Calculated properties

- Mg2AlBiO6 [R3], neutral Bi vacancy, 40-atom cell: PBEsol+D3(BJ) cell spin magnetic moment 5.003 μB, largest on-site spin moment 0.573 μB